Computed values

Calculations on Ti$_2$SO$_3$ in Amm2 with DFT (PBEsol) (remark: doubtful: the cell and its end members may not have kept one structure) yield an energy of mixing ΔE$_{mix}$ (reference states: TiO$_2$ and TiS$_2$, both in space group P42/mnm) of 100.1 meV atom⁻¹.

Calculations on Ti2S3O in Amm2 with DFT (PBE) (remark: doubtful: it includes the strain energy of another functional's geometry) yield an energy of mixing ΔE$_{mix}$ (reference states: TiO$_2$ and TiS$_2$, both in space group P42/mnm) of 45.38 meV atom⁻¹.